crystal & space group & system & functional & result \\
\hline
RhIr6Ti & Fm-3m & Fe replacing Rh (FeRh), 1 in 4 & r2SCAN+rVV10 & density of states within about 0.4 eV of the Fermi energy 0.794 states/eV per atom; DOS spin polarization near EF -2.15 %; maximum local spin moment 3.084 Bohr magnetons \\
In3Ti & I4/mmm & (100) surface, 6.2 Å film & LDA & E_vac − EF 4.43 eV \\